First-principles data

Task: estimate the DD-RSH-CAM with spin-orbit coupling result for triclinic Zn$_2$V$_2$O$_7$ (zinc pyrovanadate) [P$\bar{1}$].
Answer: calculated band gap 5.17 eV